DFT results

With PBEsol, we obtain for the (100) surface of Si5C [I-4m2] (5.4 Å film, hydrogen-capped) a distance between the film's outermost nuclei other than H of 3.857 Å and a shortest distance between two atoms other than H of 1.901 Å.
With r2SCAN, we obtain for a (1 0 0)-oriented GeSi5 surface [Imm2, No. 44] (7.8 Å film, hydrogen-capped) a distance between the film's outermost nuclei other than H of 5.799 Å and a shortest distance between two atoms other than H of 2.341 Å.
With PBEsol, we obtain for the (0001) surface of hexagonal diamond Sn [P63/mmc] (11.3 Å film, hydrogen-capped) a distance between the film's outermost nuclei other than H of 8.405 Å and a shortest distance between two atoms other than H of 2.807 Å.
Calculations on a (11-20)-oriented ordered Ge0.25Si0.75 surface [R3m, No. 160] (7.8 Å film, hydrogen-capped) with PBEsol yield a distance between the film's outermost nuclei other than H of 5.857 Å and a shortest distance between two atoms other than H of 2.343 Å.
With PBEsol, we obtain for a (0 0 1)-oriented ordered Si0.5Ge0.5 surface [C2/c, No. 15] (5.6 Å film, hydrogen-capped) a distance between the film's outermost nuclei other than H of 4.010 Å and a shortest distance between two atoms other than H of 2.337 Å.
With PBE, we obtain for a (11-20)-oriented ordered Si0.5Ge0.25Sn0.25 surface [P3m1, No. 156] (6.2 Å film, hydrogen-capped) a distance between the film's outermost nuclei other than H of 4.242 Å and a shortest distance between two atoms other than H of 2.424 Å.
With PBEsol, we obtain for a (1 1 1)-oriented elemental silicon surface (12.5 Å film, hydrogen-capped) a distance between the film's outermost nuclei other than H of 10.15 Å and a shortest distance between two atoms other than H of 2.348 Å.
Calculations on a (0 0 1)-oriented germanium surface (5.7 Å film, hydrogen-capped) with r2SCAN yield a distance between the film's outermost nuclei other than H of 4.155 Å and a shortest distance between two atoms other than H of 2.431 Å.
With PBE, we obtain for a (11-20)-oriented ordered Sn0.25Ge0.75 surface [P3m1, No. 156] (4.2 Å film, hydrogen-capped) a distance between the film's outermost nuclei other than H of 2.164 Å and a shortest distance between two atoms other than H of 2.455 Å.
With PBE, we obtain for a (1 1 0)-oriented ordered Ge0.5Si0.5C surface [I-42d, No. 122] (11.1 Å film, hydrogen-capped) a distance between the film's outermost nuclei other than H of 9.540 Å and a shortest distance between two atoms other than H of 1.872 Å.
Calculations on the (100) surface of SnSi3 [Pmn21] (4.0 Å film, hydrogen-capped) with r2SCAN yield a distance between the film's outermost nuclei other than H of 2.158 Å and a shortest distance between two atoms other than H of 2.339 Å.
Calculations on the (11-20) surface of SnSiGe2 [R3m] (8.2 Å film, hydrogen-capped) with PBEsol yield a distance between the film's outermost nuclei other than H of 6.413 Å and a shortest distance between two atoms other than H of 2.397 Å.
Calculations on the (001) surface of Sn2GeSi [C2/m] (15.0 Å film, hydrogen-capped) with PBE yield a distance between the film's outermost nuclei other than H of 13.11 Å and a shortest distance between two atoms other than H of 2.457 Å.
Calculations on a (11-20)-oriented ordered Sn0.5Ge0.5 surface [P6_3mc, No. 186] (8.6 Å film, hydrogen-capped) with PBEsol yield a distance between the film's outermost nuclei other than H of 6.387 Å and a shortest distance between two atoms other than H of 2.621 Å.
Calculations on the (001) surface of Ge2Si [C2/c] (9.7 Å film, hydrogen-capped) with r2SCAN yield a distance between the film's outermost nuclei other than H of 7.196 Å and a shortest distance between two atoms other than H of 2.346 Å.
With PBEsol, we obtain for a (0 1 0)-oriented SnSi2 surface [Imm2, No. 44] (6.1 Å film, hydrogen-capped) a distance between the film's outermost nuclei other than H of 4.005 Å and a shortest distance between two atoms other than H of 2.343 Å.